Computed values

At the HSE06 level, the W_Hf-Ba_Hf complex in monoclinic HfO2 (charge -1, spin 1/2, about C1 symmetry, nucleus: Hf with 7 O at 2.06 to 2.23 Å, 3.85 Å from the atom with the most spin) shows a spin density integrated over the atom's Voronoi cell of 0.008 electrons, a p-projected spin magnetization within the atom's PAW sphere of 0.001 electrons and a Nd↑ − Nd↓ in the atom's PAW sphere of 0.008 electrons.

According to DD-PBE0 on HSE06 geometries, the F_C-C_Si complex in 4H-CSi (4H polytype, charge 0, spin 1/2, on the hexagonal site of Si and the quasi-cubic site of C, about Cs symmetry, nucleus: Si with 4 C at 1.88 to 1.91 Å, 2.8 Å from the atom with the most spin, mean of 2 alike) has a spin density integrated over the atom's Voronoi cell of 0.013 electrons.

According to r²SCAN on HSE06 geometries, the Se_Si-Se_Si complex in c-Si (charge +1, spin 1/2, about D3d symmetry, nucleus: Si with 4 Si at 2.35 to 2.37 Å, 3.74 Å from the atom with the most spin, mean of 12 alike) (remark: probably depends on the cell's size; sensitive to the k-mesh) has a spin density integrated over the atom's Voronoi cell of 0.008 electrons.

At the r²SCAN on HSE06 geometries level, N on O's site next to Nb on Zr's site in monoclinic ZrO2 (P21/c) (charge +1, spin 1/2, on the O site with 3 Zr at a mean 2.09 Å, about C1 symmetry, nucleus: O with 1 Nb at 1.91 Å and 2 Zr at 2.18 to 2.26 Å, 2.66 Å from the atom with the most spin) (remark: this charge is never the stable one) shows a spin density integrated over the atom's Voronoi cell of 0.070 electrons.

According to HSE06, the V_As-Ga_As complex in zinc-blende AsGa (charge 0, spin 1/2, about C1 symmetry, nucleus: Ga with 1 Ga at 2.41 Å and 3 As at 2.45 to 2.50 Å, 2.41 Å from the atom with the most spin) has a spin density integrated over the atom's Voronoi cell of 0.021 electrons, a s contribution to the site's PAW-sphere spin magnetisation of 0.003 electrons, a p-projected spin magnetization within the atom's PAW sphere of 0.007 electrons and a Nd↑ − Nd↓ in the atom's PAW sphere of 0.005 electrons.

According to PBEsol on HSE06 geometries, the V_Hf-Si_Hf complex in zircon-type HfO4Si (charge 0, spin 1, about C1 symmetry, nucleus: Si with 4 O at 1.61 to 1.70 Å, 1.7 Å from the atom with the most spin) has a spin density integrated over the atom's Voronoi cell of -0.005 electrons.

According to PBEsol on HSE06 geometries, an Y_La center in hexagonal La2O3 (charge -1, spin 1/2, about Cs symmetry, nucleus: La with 7 O at 2.37 to 2.86 Å, with the most spin) (remark: the defect's images may have set the spin's place) has a spin density integrated over the atom's Voronoi cell of 0.082 electrons.

At the HSE06 level, a Re_Si center in zinc-blende GeSi (F-43m, no. 216) (an ordered alloy, charge 0, spin 1/2, about D2d symmetry, nucleus: Re with 4 Ge at 2.42 to 2.43 Å, part of the defect and with the most spin) shows a spin density integrated over the atom's Voronoi cell of 0.947 electrons, a s contribution to the site's PAW-sphere spin magnetisation of 0.015 electrons and a Nd↑ − Nd↓ in the atom's PAW sphere of 0.837 electrons.

According to r²SCAN on HSE06 geometries, the Ti_Hf-La_Zr complex in hafnium zirconium oxide HfZrO4 (Pc, no. 7) (polar orthorhombic phase, Hf and Zr in alternate (001) planes, charge -2, spin 1/2, about C1 symmetry, nucleus: Zr with 7 O at 2.05 to 2.26 Å, 3.47 Å from the atom with the most spin) has a spin density integrated over the atom's Voronoi cell of 0.001 electrons.

According to PBEsol on HSE06 geometries, an Au_Ge center in α-Ge (at the measured lattice, charge 0, spin 1/2, about Cs symmetry, nucleus: Ge with 4 Ge at 2.45 Å, 4.0 Å from the atom with the most spin, mean of 2 alike) (remark: sensitive to the k-mesh) has a spin density integrated over the atom's Voronoi cell of 0.031 electrons.

At the PBEsol on HSE06 geometries level, Hg on Al's site in alpha-Al2O3 (R-3c) (charge +2, spin 1/2, about C1 symmetry, nucleus: Hg with 6 O at 2.00 to 2.18 Å, part of the defect, 2.18 Å from the atom with the most spin) shows a spin density integrated over the atom's Voronoi cell of 0.178 electrons.